Q: What does SevenNet-0 (machine-learned potential) give for Mo<sub>8</sub>Co<sub>5</sub>Ir<sub>3</sub> (Fmm2)?
A: The average volume per atom is 13.8 Å3/atom.

Q: What does vdW-DF3-opt1 give for Nb(10-10) surface (P6<sub>3</sub>/mmc) (9.4 Å thick layer)?
A: The electronic density of states near the Fermi level (within about 0.2 eV) is 1.256 states/eV per atom.

Task: estimate the r²SCAN result for ordered Mg<sub>0.5</sub>Zn<sub>0.5</sub>S(0 1 0) surface (Pnma) (7.3 Å thick layer) (remark: doubtful: the cells may differ in a second way, such as a distortion that only some of them made, so their differences needn't come from the stated change).
Answer: ionisation energy 6.42 eV

Task: estimate the HISS result for the (001) surface of YRh4Ge2 (P42/mnm) (7.7 Å film) (remark: doubtful: it includes the strain energy of another functional's geometry).
Answer: surface energy σ 2.13 J/m2

Task: estimate the HSE12s result for NbTi<sub>2</sub>Mo<sub>2</sub>S<sub>10</sub> (Cm).
Answer: electronic density of states near the Fermi level (within about 0.4 eV) 0.309 states/eV per atom

Task: estimate the PET-OMat-S (machine-learned potential) result for the point defect Cd(Ag) (site 2 of 2) in Ag2 Cu1 P1 Te4 (I4̄, tetragonal) (1 in 8).
Answer: ΔE<sub>sub</sub> -0.34 eV

Q: What does optPBE-vdW give for MgBeHg<sub>4</sub>S<sub>6</sub> (Cm)?
A: The average volume per atom is 23.9 Å3/atom.

Q: What does HSE06+D3 give for a two-dimensional structure of LuSbI<sub>6</sub> (C2) (3L)?
A: The mean nearest-neighbor separation is 2.988 Å, the distance between the outermost atomic planes is 17.86 Å and the average interlayer distance d is 7.191 Å.

Task: estimate the rVV10 result for the S<sub>Te</sub><sup>0</sup> defect (site 4 of 4) in Hf<sub>4</sub>SSe<sub>3</sub>Te<sub>4</sub> (Pm) (24-atom cell, μ<sub>i</sub> = μ<sub>i</sub>(pure element)).
Answer: E<sub>form</sub> -1.29 eV

Q: What does r²SCAN give for the Sr<sub>K</sub> defect (6-fold site) in K<sub>3</sub>NO<sub>3</sub> (I4cm) (dopant: Sr, 4.17%)?
A: The total magnetic moment per cell is 1 μB and the maximum site-projected spin moment is 0.104 μB.

Task: estimate the r²SCAN result for the Vac<sub>Cu</sub><sup>0</sup> defect in CoNi<sub>2</sub>CuAl<sub>4</sub> (P4mm) (32-atom host supercell).
Answer: electronic density of states near the Fermi level (within about 0.4 eV) 0.351 states/eV per atom, spin polarization near the Fermi level 5.96 % and maximum site-projected spin moment 0.799 μB

Q: What does r2SCAN+D4 give for the (11-20) surface of CdAlSbSe (R3m) (6.5 Å film)?
A: The E<sub>vac</sub> − E<sub>CBM</sub> is 4.20 eV.

Q: What does LDA give for a slab model of the (001) surface of HfAg (≈13-Å-thick layer)?
A: The electronic density of states near the Fermi level (within about 0.2 eV) is 0.925 states/eV per atom.

Q: What does r²SCAN give for Ge substituting for Sb (site 1 of 2) in Al5PSb2As2 (P1) (1 in 6)?
A: The a-axis length is 4.032 Å, the lattice constant b is 5.880 Å, the c-axis length is 10.89 Å, the ⟨d<sub>NN</sub>⟩ (dopant site, 4-fold coordination) is 2.464 Å and the atomic volume change ΔΩ/Ω<sub>0</sub> is -1.606 %.

Q: What does LDA give for the Ge<sub>Al</sub> defect (site 3 of 3) in NbIr<sub>4</sub>Al<sub>5</sub> (P4/mmm) (1 in every 20 substituted)?
A: The electronic density of states near the Fermi level (within about 0.4 eV) is 0.360 states/eV per atom.

Task: estimate the PBEsol+SOC result for UGeO<sub>4</sub>(0 0 1) surface (I4<sub>1</sub>/a) (11.0 Å thick layer) (remark: doubtful).
Answer: electron work function 4.26 eV

Q: What does HISS give for the Re<sub>Si</sub> defect (site 1 of 2) in 4H-SiC (P6<sub>3</sub>mc) (1 in every 16 substituted)?
A: The calculated max. energy gap near E<sub>F</sub> is 0.914 eV, the calculated ε(lowest unoccupied) − ε(highest occupied) is 0.000 eV, the total magnetic moment per cell is 1 μB and the maximum site-projected spin moment is 0.601 μB.
As measured, undoped SiC (4H, P63mc) has a band gap of 3.23 eV (approximate).

Task: estimate the LDA result for V<sub>10</sub>Mo(1 0 0) surface (C2/m) (10.6 Å thick layer).
Answer: electron work function 3.92 eV

Q: What does TM give for the (110) surface of ZrMoO4 (I41/amd) (5.3 Å film) (remark: doubtful: it includes the strain energy of another functional's geometry)?
A: The surface energy σ is 1.87 J/m2.

Task: estimate the r²SCAN result for a slab model of the (11-20) surface of KZrTe<sub>2</sub> (film thickness ~8 Å, plane indexed on the ordered lattice, Cs replacing the outermost K atoms).
Answer: electronic density of states near the Fermi level (within about 0.2 eV) 0.549 states/eV per atom

Task: estimate the r²SCAN result for ordered TaW<sub>0.8</sub>Mo<sub>0.2</sub>(1 0 1) surface (P4/mmm) (12.6 Å thick layer).
Answer: electronic density of states near the Fermi level (within about 0.2 eV) 0.687 states/eV per atom

Task: estimate the r²SCAN result for ZnPbF<sub>6</sub>(11-20) surface (R-3) (13.1 Å thick layer).
Answer: mean nearest-neighbor separation 2.006 Å, extent of the slab's atomic coordinates along the surface normal 12.80 Å and shortest interatomic distance 1.936 Å

Q: What does HSE06 give for ScZrSnC(11-20) surface (P6<sub>3</sub>mc) (8.3 Å thick layer) (remark: doubtful: it includes the strain energy of another functional's geometry)?
A: The surface energy σ is 1.94 J/m2.

Q: What does r²SCAN give for Ba<sub>3</sub>O<sub>2</sub>(1 1 0) surface (I4<sub>1</sub>md) (10.9 Å thick layer)?
A: The electron work function is 2.02 eV.